DFT results

Within PBE, Ta₂NbN₃ [P6̄m2, No. 187] is found to have an a-axis length of 2.955 Å and a unit-cell parameter c of 8.684 Å.

MgCdHgTe3 [Imm2] was studied in PBE, where its directionally averaged hole effective mass (harmonic mean) equals 0.183 m_0.